Calculated properties

bare Si(100), with buckled dimers (p(2×2)) versus amorphous Al2O3 with 7.2 OH per nm², initial uptake of BCl3 with no inhibitor, precursor at 10 Pa; transition-state theory on optB88-vdW//r²SCAN+rVV10 (no better than guessing on published processes) (remark: r2SCAN+rVV10 missed its lab check on sticking probabilities; first steps on ideal surfaces, not a film's selectivity; one patch of a glass that a learned potential made; the slab has a lower form; this approach missed its lab check on selectivity; uptake on bare Si may be too high); log10 of the uptake rate on bare Si over that on Al2O3 (400 °C): -0.2